Computed values

Be/Sn co-substituted wurtzite GaN with cation-site fractions of 25% Be and 25% Sn, fully relaxed Ga24Be12Sn12N48 supercell, one special quasi-random structure
functional: DFT (PBEsol)
remark: not checked against measurements
longitudinal sound speed along c at open circuit: 7.45 km/s

the reaction cyclo[CH(SiI)CHCHCHCH]* → cyclo[CH(Si)CHCHCHCH]* + I* on Si-terminated TiSi(210) (axes b < c < a)
functional: rev-vdW-DF2
remark: not checked against measurements
reaction energy (each species adsorbed separately): 0.20 eV

underdense amorphous InGaZnO4 of density 5.53 g/cm³, In atom (neighbours O at 2.08, 2.09, 2.12, 2.16 and 2.18 Å; nearest metal Zn at 2.94 Å; 5.31 Å from the defect) at an O vacancy (charge +1; the missing O was bonded to 3 In and 1 Zn; nearest metals In at 1.9 Å, Zn at 2.2 Å, In at 2.5 Å, In at 2.8 Å and In at 2.9 Å)
functional: LAK on r2SCAN geometries
remark: a learned potential made the glass; this form is never the stable one in HSE06
net s spin on the atom (in its PAW sphere): 0.005 electrons
net p spin on the atom (in its PAW sphere): 0.003 electrons
net d spin on the atom (in its PAW sphere): 0.001 electrons

niobium at the coincidence-lattice interface of molybdenum (110) with the oxygen-terminated (0001) face of α-quartz SiO2, 1 solute per 1.19 nm², 17:6 surface unit cell match, twist angle 4.7°, SiO2 strain -0.9% and -4.3%
functional: DFT (r2SCAN)
remark: not checked against measurements; an idealized interface, with no sites tried inside the SiO2; the partner has distorted; the conductor would break within itself first; the fracture surfaces are metastable; the bare oxygen-rich face may have a lower form
free-surface segregation energy from a substitutional site in bulk Mo (negative if bound) (solute on the Mo fracture surface): -0.19 eV

a-HfO2 (6.7 OH/nm²), Ga atom (bonded to 3 C, and to O of the surface) of intact adsorbed GaEt3, adsorbate coverage of 0.84 per nm²
functional: r2SCAN on r2SCAN+rVV10 geometries
remark: one small patch, and a learned potential made the glass
Bader charge of Ga (ground state): 1.32 e
Bader charge of Ga (with the core hole, counting its charge): 1.58 e
adsorbate's gain of Bader electrons with the core hole (which overstates the charge transfer): 0.14

methyl-functionalized amorphous SiO2 (model of SiOCH) with 2.8 Si-CH3/nm² and 1.4 OH/nm², inhibitor layer of (3-aminopropyl)triethoxysilane (bound by APTES + H* → SiC7H18NO2* + C2H6O), supercell area of 1.45 nm²
functional: HSE06-D3(BJ)//r2SCAN+rVV10
remark: r2SCAN+rVV10 missed its lab check on layers' densities and losses; another form might fill its gaps; one patch of a glass that a learned potential made; the slab may have a lower form; this layer may not form
saturation coverage (until sites run out or further molecules gain over 0.6 eV less than the first): 0.7 molecules per nm²

monoclinic Ba3Cd2Sb4 (C2/m), r2SCAN-relaxed structure, b < c < a
functional: LAK + Boltzmann transport with a constant mean free path
remark: the same calculation in r2SCAN missed its lab check; without dispersion, so weakly bound layers or chains may lie too far apart; its Fermi surface is small, so slight doping could change this greatly; so anisotropic that a polycrystal's value can lie far from the mean
apparent carrier density from the size of the mean Hall coefficient at 295 K: 0.0579 ×10²² cm⁻³
Hall mobility at 295 K per nm of mean free path: 5.07 cm²/(V s)

gaseous WF6, name: tungsten hexafluoride
functional: binary-encounter-Bethe (BEB) theory on Hartree-Fock orbitals with an ωB97M-V threshold
remark: not checked against measurements; Hartree-Fock's electronic state may differ from DFT's
total electron-impact ionization cross section at 500 eV: 5.67 Å²
total electron-impact ionization cross section at 1000 eV: 3.67 Å²

short-circuited Ru(0001)/Hf0.5Zr0.5O2(111)/Ru(0001) capacitor with a polar Pca2_1 film, 6 cation planes thick, ordered alloy, hcp Ru strained to fit the film, abrupt single-domain model, polarization counted from cubic fluorite, with 1/2 H added for each outermost cation at its top interface, polarized away from the top interface, at the interface that the polarization points toward
functional: r2SCAN+rVV10
remark: not checked against measurements
areal density of contacts from the film's Hf to the electrode's Ru: 13.3 per nm²
shortest length of contacts from the film's Hf to the electrode's Ru: 3.01 Å
mean length of contacts from the film's Hf to the electrode's Ru: 3.30 Å

monoclinic P21/c polymorph of HfO2 doped with strontium (6.25% of metal sites, each cation plane normal to the polar phase's b axis filled before the adjacent one is started) and compensated by oxygen vacancies (3.12% of oxygen sites), Hf30Sr2O62 supercell, zero stress
functional: r2SCAN+rVV10
remark: not checked against measurements
mean optical permittivity: 4.47

an isolated pair of neutral Sc and W atoms, lowest electronic state found, classical scattering by the repulsive part of the potential, W striking Sc at rest, by laboratory energy
functional: scalar-relativistic r2SCAN
remark: not checked against measurements
nuclear stopping cross section (at 509 eV): 650 eV Å²
nuclear stopping cross section (at 1527 eV): 1260 eV Å²
nuclear stopping cross section (at 5089 eV): 2360 eV Å²
nuclear stopping cross section (at 15268 eV): 3760 eV Å²

Ta(111)/wz-Al0.67Sc0.33N(0001)/Ta(111) heterostructure under short-circuit conditions, 8 cation planes thick, ordered alloy with zigzag chains of the rarer cation, bcc Ta strained to fit the film, single domain, planes counted from the interface that the polarization points away from
functional: r2SCAN+rVV10
remark: not checked against measurements; the electrode is strained by up to 5.3%; an electrode reconstructed; an interface reacted
density of states at the Fermi level in cation plane 7: 0.012 per eV per cation
density of states at the Fermi level in cation plane 8: 0.074 per eV per cation